Relaxed structures from a DFT study of Bi on As's site at the As core of the perfect 60° dislocation in GaAs (F-43m)

They can include metastable forms and reference structures, such as a clean host or a free molecule. Learned potentials proposed many of the starting structures, and made any amorphous part.

The defect in the dipole's cell (As287BiGa288, charge +1), relaxed in r2SCAN:
576
Lattice="18.9511 -19.7375 -0.8986 22.6495 19.7375 0.508 0 0 16.0337" pbc="T T T"
As 24.825 -0.432 -0.226
As 23.015 -3.705 0.012
Ga 18.337 -2.877 -0.005
Ga 25.323 -2.869 0.016
Ga 23.182 -6.168 0.141
As 16.099 -3.752 0.08
As 20.638 -16.86 0.21
Ga 23.016 -16.019 0.206
As 23.188 -13.554 0.236
As 25.608 -10.27 0.232
Ga 20.93 -9.451 0.222
As 20.876 -6.989 0.162
As 27.959 -6.919 0.208
Ga 16.27 -6.193 0.22
As 30.337 -3.435 0.191
Ga 16.118 -16.036 0.267
As 16.277 -13.582 0.327
Ga 25.551 -12.762 0.252
Ga 18.581 -12.74 0.265
As 18.626 -10.284 0.267
Ga 27.955 -9.438 0.273
Ga 30.301 -5.991 0.274
Ga 14.072 -9.481 0.384
As 14.014 -7.059 0.387
Ga 11.643 -3.013 0.411
As 11.123 -0.639 0.371
As 11.789 -10.294 0.511
Ga 32.875 -2.74 0.495
Ga 9.479 -6.376 0.619
As 7.164 -7.054 0.723
As 9.472 -3.996 0.746
As 40.42 -0.436 0.664
As 33.499 -0.319 0.74
Ga 35.908 0.442 0.694
As 36.458 2.865 0.838
Ga 5.144 -2.891 0.871
Ga 8.042 0.136 1.038
Ga 1.189 0.443 1.046
Ga 32.14 3.968 1.008
Ga 34.447 7.039 0.961
As 5.63 -0.48 1.066
Bi 8.894 2.711 1.13
As 29.904 3.109 1.146
As 32.134 6.356 1.062
Ga 27.566 7.074 1.242
Ga 29.817 10.277 1.163
Ga 11.566 3.518 1.29
As 11.354 6.042 1.257
Ga 13.678 6.957 1.331
As 13.672 9.468 1.278
As 27.525 9.494 1.258
Ga 25.325 13.576 1.339
Ga 25.451 3.742 1.416
As 18.412 6.154 1.411
As 25.317 6.187 1.355
Ga 20.716 6.982 1.406
As 20.671 9.443 1.378
Ga 16.014 10.284 1.351
Ga 22.973 10.277 1.352
As 23.023 12.732 1.38
As 16.069 12.769 1.356
Ga 18.428 13.561 1.397
As 25.484 16.025 1.419
As 14.451 -0.541 1.542
As 16.27 2.839 1.47
As 23.216 2.86 1.509
Ga 18.569 3.688 1.497
As 18.621 16.024 1.459
Ga 20.993 16.864 1.465
Ga 16.681 0.391 1.67
Ga 23.624 0.421 1.736
As 21.366 -0.438 1.753
As 28.274 -0.358 1.776
As 19.519 -3.714 2.022
Ga 21.797 -2.879 1.986
As 26.605 -3.655 2.064
Ga 14.933 -2.927 2.066
Ga 28.95 -2.771 2.123
Ga 30.269 0.902 2.068
Ga 19.529 -16.022 2.221
Ga 22.04 -12.731 2.243
As 22.095 -10.265 2.229
Ga 24.424 -9.447 2.226
As 17.423 -7.012 2.225
As 24.389 -6.972 2.161
Ga 19.701 -6.169 2.157
Ga 26.718 -6.135 2.187
As 17.194 -16.884 2.259
As 19.71 -13.563 2.263
Ga 15.183 -12.73 2.344
As 29.121 -10.314 2.297
Ga 17.487 -9.459 2.275
As 31.477 -6.883 2.31
As 15.202 -10.295 2.374
Ga 12.873 -6.267 2.408
As 12.75 -3.854 2.391
Ga 10.644 -9.528 2.538
Ga 33.855 -6.121 2.456
As 34.013 -3.636 2.507
As 10.618 -7.132 2.596
Ga 36.449 -2.863 2.57
As 36.965 -0.433 2.687
Ga 39.345 0.42 2.677
Ga 6.074 -6.218 2.753
Ga 8.459 -3.133 2.808
Ga 32.57 0.728 2.788
As 6.152 -3.789 2.854
Ga 35.462 3.787 2.861
As 35.542 6.208 2.944
As 2.256 -0.414 3.049
As 33.171 3.083 2.982
As 9.031 -0.772 3.104
Ga 4.631 0.437 3.088
As 5.165 2.869 3.126
Ga 30.999 7.114 3.089
As 30.968 9.514 3.146
Ga 28.765 3.904 3.168
As 7.749 6.148 3.186
As 28.72 6.31 3.229
Ga 10.146 6.894 3.243
Ga 7.582 3.672 3.253
As 24.114 9.454 3.349
Ga 12.491 10.324 3.262
Ga 26.395 10.301 3.278
As 26.424 12.736 3.328
Ga 13.161 0.233 3.43
As 12.734 2.713 3.352
As 26.601 2.913 3.427
As 14.893 6.13 3.36
As 21.887 6.159 3.416
Ga 17.217 6.972 3.403
Ga 24.165 7.005 3.364
As 17.185 9.449 3.365
Ga 19.513 10.266 3.383
As 19.573 12.731 3.4
Ga 21.9 13.564 3.395
Ga 24.427 16.888 3.441
As 19.775 2.859 3.528
Ga 15.036 3.645 3.45
Ga 22.048 3.704 3.498
As 22.094 16.023 3.461
As 17.902 -0.443 3.722
Ga 20.163 0.413 3.717
Ga 27.046 0.497 3.728
As 24.825 -0.432 3.783
As 23.015 -3.704 4.02
Ga 18.338 -2.877 4.003
Ga 25.323 -2.869 4.024
Ga 23.182 -6.168 4.149
As 16.099 -3.752 4.09
As 20.621 -16.859 4.226
Ga 22.993 -16.021 4.228
As 23.187 -13.553 4.249
As 25.603 -10.252 4.249
Ga 20.93 -9.45 4.231
As 20.875 -6.989 4.17
As 27.96 -6.916 4.217
Ga 16.271 -6.193 4.228
As 30.337 -3.434 4.199
Ga 16.118 -16.036 4.275
As 16.277 -13.582 4.335
Ga 18.58 -12.74 4.274
Ga 25.547 -12.735 4.276
As 18.626 -10.284 4.275
Ga 27.956 -9.434 4.282
Ga 30.301 -5.99 4.283
Ga 14.072 -9.481 4.393
As 14.014 -7.059 4.395
Ga 11.649 -3.024 4.417
As 11.136 -0.652 4.371
As 11.789 -10.294 4.52
Ga 32.875 -2.74 4.504
Ga 9.483 -6.39 4.633
As 7.165 -7.056 4.733
As 40.416 -0.437 4.674
As 33.499 -0.319 4.748
Ga 35.908 0.442 4.702
As 9.483 -4.012 4.764
As 36.458 2.865 4.846
Ga 5.168 -2.861 4.883
Ga 32.14 3.968 5.016
Ga 34.448 7.039 4.969
As 5.704 -0.444 5.082
Ga 8.13 0.331 5.07
Ga 1.183 0.441 5.059
As 32.134 6.356 5.07
As 8.815 2.746 5.185
As 29.904 3.109 5.154
Ga 29.817 10.276 5.173
Ga 11.363 3.462 5.284
As 11.321 6.008 5.266
Ga 13.66 6.926 5.338
Ga 27.566 7.073 5.251
As 13.66 9.447 5.286
As 27.525 9.493 5.267
Ga 25.332 13.587 5.348
Ga 25.452 3.742 5.425
As 18.413 6.155 5.421
As 25.317 6.187 5.364
Ga 20.718 6.984 5.416
As 20.673 9.445 5.387
Ga 16.005 10.273 5.359
Ga 22.976 10.281 5.361
As 23.029 12.738 5.389
As 16.064 12.761 5.365
Ga 18.424 13.556 5.406
As 25.502 16.039 5.429
As 16.279 2.837 5.491
As 23.217 2.86 5.518
Ga 18.575 3.69 5.512
As 18.618 16.021 5.468
Ga 20.991 16.863 5.475
As 14.45 -0.541 5.555
Ga 16.682 0.387 5.68
Ga 23.624 0.421 5.744
As 21.366 -0.437 5.761
As 28.274 -0.358 5.784
As 19.519 -3.713 6.03
Ga 21.797 -2.877 5.994
As 26.605 -3.655 6.073
Ga 14.935 -2.926 6.076
Ga 28.95 -2.77 6.131
Ga 30.269 0.902 6.076
Ga 19.519 -16.02 6.235
As 22.093 -10.263 6.239
Ga 24.42 -9.439 6.24
As 17.423 -7.011 6.233
As 24.387 -6.966 6.173
Ga 19.701 -6.168 6.165
Ga 26.717 -6.134 6.196
As 17.187 -16.883 6.27
As 19.707 -13.562 6.273
Ga 22.037 -12.729 6.251
As 29.119 -10.317 6.305
Ga 17.486 -9.458 6.283
As 31.476 -6.887 6.318
Ga 15.182 -12.73 6.353
As 15.202 -10.295 6.382
Ga 12.875 -6.267 6.418
As 12.752 -3.855 6.404
Ga 10.646 -9.532 6.549
Ga 33.853 -6.123 6.464
As 34.012 -3.638 6.515
As 10.622 -7.136 6.61
Ga 36.447 -2.864 6.578
As 36.963 -0.433 6.697
Ga 39.342 0.42 6.687
Ga 6.077 -6.21 6.76
Ga 8.464 -3.1 6.796
Ga 32.569 0.728 6.796
As 6.161 -3.78 6.862
Ga 35.46 3.786 6.868
As 33.17 3.083 6.99
As 35.542 6.207 6.952
As 9.046 -0.732 7.095
As 2.265 -0.415 7.054
Ga 4.643 0.438 7.082
As 5.195 2.866 7.116
Ga 31 7.113 7.098
Ga 7.648 3.619 7.167
Ga 28.766 3.904 7.176
As 7.757 6.115 7.173
As 28.721 6.31 7.237
Ga 10.137 6.891 7.248
As 30.969 9.513 7.155
As 12.673 2.708 7.324
Ga 12.488 10.319 7.269
Ga 26.397 10.305 7.287
As 26.428 12.74 7.335
Ga 13.149 0.238 7.435
As 26.603 2.913 7.435
Ga 14.995 3.638 7.439
As 14.883 6.124 7.368
As 21.888 6.16 7.425
Ga 17.211 6.967 7.41
Ga 24.166 7.007 7.372
As 17.182 9.444 7.373
As 24.116 9.456 7.357
Ga 19.51 10.263 7.391
As 19.572 12.729 7.408
Ga 21.9 13.564 7.402
Ga 24.43 16.889 7.447
As 19.778 2.859 7.539
Ga 22.051 3.704 7.508
As 22.095 16.023 7.469
As 17.902 -0.444 7.732
Ga 20.164 0.411 7.726
Ga 27.047 0.497 7.736
As 24.826 -0.432 7.791
As 23.014 -3.7 8.029
Ga 18.339 -2.877 8.013
Ga 25.324 -2.868 8.032
As 16.101 -3.752 8.099
As 20.634 -16.859 8.226
Ga 23.014 -16.024 8.221
As 25.605 -10.268 8.248
Ga 20.927 -9.448 8.239
As 20.874 -6.987 8.178
As 27.958 -6.919 8.224
Ga 16.272 -6.193 8.237
Ga 23.179 -6.161 8.158
As 30.336 -3.436 8.207
Ga 16.11 -16.035 8.284
As 16.274 -13.581 8.344
As 23.188 -13.556 8.253
Ga 25.553 -12.76 8.269
Ga 18.577 -12.737 8.282
As 18.624 -10.282 8.284
Ga 27.953 -9.438 8.289
Ga 30.3 -5.993 8.291
Ga 14.074 -9.482 8.402
As 14.016 -7.06 8.404
Ga 11.646 -3.018 8.425
As 11.136 -0.644 8.391
As 11.793 -10.299 8.528
Ga 32.873 -2.741 8.512
Ga 9.478 -6.374 8.634
As 7.165 -7.053 8.74
As 40.42 -0.437 8.68
Ga 35.905 0.442 8.711
As 9.473 -3.991 8.759
As 33.497 -0.32 8.757
Ga 5.17 -2.857 8.89
As 36.452 2.865 8.856
Ga 32.14 3.967 9.025
Ga 34.449 7.035 8.978
As 5.705 -0.441 9.086
Ga 8.134 0.327 9.079
Ga 1.189 0.442 9.062
As 32.134 6.355 9.079
As 8.824 2.739 9.155
As 29.905 3.108 9.163
Ga 29.819 10.278 9.18
Ga 11.36 3.452 9.29
As 11.316 6.003 9.271
Ga 13.653 6.923 9.348
Ga 27.567 7.075 9.259
As 13.659 9.445 9.295
As 27.526 9.494 9.275
Ga 25.455 3.743 9.433
As 18.41 6.153 9.428
As 25.319 6.188 9.372
Ga 20.716 6.982 9.423
As 20.672 9.444 9.395
Ga 16.003 10.27 9.368
Ga 22.975 10.281 9.368
As 23.029 12.738 9.397
As 16.064 12.759 9.373
Ga 18.423 13.556 9.414
Ga 25.333 13.588 9.355
As 25.504 16.04 9.436
As 16.258 2.835 9.485
As 23.221 2.86 9.525
Ga 18.561 3.687 9.514
As 18.619 16.02 9.476
Ga 20.992 16.863 9.482
As 14.445 -0.54 9.561
Ga 16.677 0.387 9.688
As 21.367 -0.438 9.771
As 28.275 -0.359 9.792
Ga 23.625 0.421 9.753
As 19.52 -3.714 10.04
Ga 21.797 -2.878 10.004
As 26.605 -3.655 10.081
Ga 14.933 -2.925 10.083
Ga 28.95 -2.771 10.14
Ga 30.269 0.902 10.087
Ga 19.52 -16.02 10.232
As 22.093 -10.263 10.244
Ga 24.42 -9.438 10.235
As 17.423 -7.011 10.243
As 24.387 -6.965 10.175
Ga 19.701 -6.169 10.175
Ga 26.717 -6.134 10.203
As 17.188 -16.884 10.273
As 19.707 -13.562 10.278
Ga 22.037 -12.729 10.255
As 29.118 -10.317 10.312
Ga 17.486 -9.458 10.293
As 31.476 -6.887 10.326
Ga 15.182 -12.729 10.363
As 15.202 -10.295 10.393
Ga 12.875 -6.267 10.424
As 12.75 -3.854 10.409
Ga 33.853 -6.123 10.472
As 34.012 -3.638 10.523
Ga 10.645 -9.532 10.551
As 10.621 -7.136 10.606
Ga 36.447 -2.865 10.585
As 36.963 -0.433 10.703
Ga 39.342 0.42 10.691
Ga 6.076 -6.211 10.768
Ga 8.461 -3.099 10.803
Ga 32.569 0.728 10.806
As 6.159 -3.78 10.87
Ga 35.46 3.786 10.88
As 33.17 3.083 11
As 35.542 6.207 10.963
As 9.04 -0.732 11.11
As 2.263 -0.415 11.06
Ga 4.641 0.438 11.085
As 5.194 2.865 11.12
Ga 7.647 3.619 11.13
Ga 31 7.113 11.106
Ga 28.766 3.903 11.185
As 7.756 6.114 11.177
As 28.721 6.31 11.246
As 30.968 9.513 11.162
As 12.672 2.705 11.333
Ga 10.136 6.891 11.251
Ga 12.488 10.319 11.277
Ga 26.397 10.304 11.294
As 26.427 12.74 11.344
Ga 13.148 0.234 11.447
As 26.603 2.913 11.444
Ga 14.995 3.637 11.445
As 14.883 6.123 11.375
As 21.888 6.16 11.432
Ga 17.211 6.966 11.418
Ga 24.166 7.007 11.38
As 17.182 9.444 11.381
As 24.116 9.456 11.365
Ga 19.51 10.263 11.398
As 19.572 12.729 11.416
Ga 21.9 13.564 11.41
As 19.779 2.858 11.538
Ga 22.051 3.704 11.512
As 22.096 16.023 11.476
Ga 24.43 16.889 11.454
As 17.901 -0.444 11.738
Ga 20.163 0.412 11.733
Ga 27.047 0.496 11.745
As 24.826 -0.433 11.8
As 23.016 -3.705 12.038
Ga 18.337 -2.878 12.02
Ga 25.324 -2.869 12.041
As 16.099 -3.752 12.107
As 20.622 -16.86 12.227
Ga 22.993 -16.021 12.216
As 25.603 -10.25 12.247
Ga 20.93 -9.45 12.247
As 20.876 -6.989 12.187
As 27.96 -6.916 12.232
Ga 16.27 -6.192 12.246
Ga 23.182 -6.168 12.167
As 30.337 -3.434 12.215
Ga 16.118 -16.036 12.292
As 23.187 -13.553 12.257
Ga 18.58 -12.74 12.29
Ga 25.546 -12.732 12.261
As 18.626 -10.284 12.292
Ga 27.955 -9.435 12.296
Ga 30.301 -5.99 12.298
As 16.277 -13.582 12.353
Ga 14.072 -9.48 12.411
As 14.014 -7.058 12.414
Ga 11.646 -3.021 12.433
As 11.133 -0.648 12.401
As 11.789 -10.293 12.537
Ga 32.875 -2.74 12.52
Ga 9.481 -6.391 12.634
As 7.164 -7.056 12.747
As 40.415 -0.437 12.686
Ga 35.908 0.442 12.719
As 9.48 -4.014 12.75
As 33.499 -0.32 12.766
Ga 5.168 -2.863 12.899
As 36.458 2.865 12.865
Ga 32.14 3.969 13.035
Ga 34.447 7.04 12.987
As 5.699 -0.445 13.09
Ga 8.119 0.333 13.089
Ga 1.182 0.441 13.065
As 8.813 2.746 13.123
As 32.134 6.356 13.088
As 29.904 3.11 13.172
Ga 29.817 10.275 13.187
Ga 11.364 3.461 13.298
As 11.321 6.007 13.277
Ga 27.566 7.073 13.267
As 13.66 9.447 13.303
As 27.524 9.492 13.282
Ga 25.452 3.742 13.441
As 18.413 6.154 13.435
As 25.317 6.186 13.38
Ga 13.66 6.926 13.357
Ga 20.718 6.984 13.43
As 20.673 9.445 13.402
Ga 16.005 10.272 13.376
Ga 22.976 10.281 13.376
As 23.028 12.738 13.405
As 16.064 12.76 13.381
Ga 18.423 13.556 13.422
Ga 25.332 13.586 13.364
As 25.501 16.039 13.444
As 16.282 2.837 13.48
As 23.217 2.86 13.533
Ga 18.576 3.689 13.515
As 18.618 16.02 13.483
Ga 20.99 16.862 13.489
As 14.447 -0.54 13.571
Ga 16.68 0.387 13.695
As 21.366 -0.438 13.778
As 28.275 -0.358 13.801
Ga 23.624 0.421 13.761
As 19.519 -3.714 14.047
Ga 21.797 -2.879 14.011
As 26.605 -3.656 14.09
Ga 14.932 -2.925 14.091
Ga 28.95 -2.771 14.148
Ga 30.269 0.903 14.094
Ga 19.529 -16.022 14.246
As 24.389 -6.972 14.188
Ga 19.701 -6.169 14.183
Ga 26.718 -6.136 14.213
As 17.194 -16.884 14.285
As 19.71 -13.563 14.288
Ga 22.04 -12.732 14.263
As 22.095 -10.266 14.254
As 29.121 -10.314 14.321
Ga 17.487 -9.459 14.3
Ga 24.424 -9.447 14.251
As 17.423 -7.012 14.251
As 31.477 -6.883 14.334
Ga 15.183 -12.73 14.37
As 15.202 -10.295 14.4
Ga 12.872 -6.264 14.434
As 12.747 -3.851 14.421
Ga 33.855 -6.121 14.48
As 34.013 -3.637 14.532
Ga 10.643 -9.526 14.564
As 10.616 -7.129 14.621
Ga 36.449 -2.864 14.594
As 36.965 -0.433 14.713
Ga 39.345 0.42 14.701
Ga 6.074 -6.215 14.775
Ga 8.473 -3.138 14.792
Ga 32.57 0.728 14.814
As 6.159 -3.787 14.876
Ga 35.462 3.787 14.887
As 33.171 3.083 15.008
Ga 7.577 3.678 15.038
As 35.542 6.208 14.97
As 9.05 -0.783 15.081
As 2.252 -0.415 15.065
Ga 4.626 0.435 15.08
As 5.165 2.869 15.112
Ga 31 7.114 15.114
Ga 28.765 3.904 15.193
As 7.747 6.152 15.163
As 30.968 9.514 15.171
As 12.735 2.716 15.319
As 28.721 6.311 15.254
Ga 10.145 6.894 15.257
Ga 12.491 10.324 15.285
Ga 26.395 10.302 15.302
Ga 15.036 3.644 15.437
As 14.893 6.13 15.384
As 21.887 6.159 15.44
Ga 17.217 6.972 15.425
Ga 24.165 7.006 15.388
As 17.186 9.449 15.389
As 24.114 9.454 15.373
Ga 19.513 10.266 15.406
As 19.573 12.731 15.424
As 26.425 12.737 15.352
Ga 21.9 13.564 15.418
Ga 13.151 0.235 15.458
As 26.602 2.913 15.452
Ga 22.048 3.703 15.522
As 22.092 16.023 15.484
Ga 24.426 16.888 15.46
As 19.775 2.859 15.55
As 17.902 -0.443 15.747
Ga 20.164 0.412 15.741
Ga 27.046 0.497 15.753
